Simulation summary

Task: estimate the DFT-r2SCAN result for IrPt3Rh4 [R-3m, #166] (at 3 GPa).
Answer: lowest optical phonon at the zone centre (negative if imaginary) 104.4 cm⁻¹

Task: estimate the r2SCAN+D4 result for Cs2SrCdCl6 [Fm-3m, #225] ((110) in-plane biaxial strain of -0.8%).
Answer: lowest optical phonon at the zone centre (negative if imaginary) -32.68 cm⁻¹, mean electronic relative permittivity 2.754 and long-wavelength refractive index (mean over directions) 1.659

Task: estimate the DFT-PBEsol result for Ni5Ge [Cmmm].
Answer: lowest optical phonon at the zone centre (negative if imaginary) 165.5 cm⁻¹

Q: What does PET-OMAD-S (machine-learned potential) give for TiRuIrSn [I-4m2, #119]?
A: The lowest optical phonon at the zone centre (negative if imaginary) is 134.8 cm⁻¹.

Task: estimate the DFT-r2SCAN result for strontium nitride [C2/m, #12].
Answer: lowest optical phonon at the zone centre (negative if imaginary) 40.23 cm⁻¹

Task: estimate the DFT-PBEsol result for MgSc2Cd [P4/mmm] (on the lattice of MgSc2In).
Answer: lowest optical phonon at the zone centre (negative if imaginary) 119.9 cm⁻¹, resistivity from phonons at 300 K (in the basal plane) 30.69 μΩ cm, resistivity from phonons at 300 K (along c) 33.95 μΩ cm, electron-phonon coupling constant λ 0.349 and electrons' mean free path at 300 K 4.257 nm

Q: What does r2SCAN+D3(BJ) give for LiGaSSe [R3m, #160]?
A: The lowest optical phonon at the zone centre (negative if imaginary) is -163.5 cm⁻¹.

Q: What does rev-vdW-DF2 give for SbSeBr [R3m]?
A: The lowest optical phonon at the zone centre (negative if imaginary) is 78.98 cm⁻¹.